DFT-r2SCAN gives interstitial H near the interface of amorphous Al2O3 on amorphous SiO2 (4.9 Å into the amorphous Al2O3 from interface 2, bonded to 1 O at charge +1, bonded to 2 Al at charge -1) (remark: one site in one model; includes a wider rearrangement of the stack; not converged with the cell's size; the same calculation in HSE06 missed its lab check) a (+1/-1) charge transition level above the VBM of amorphous Al2O3 of 2.79 eV.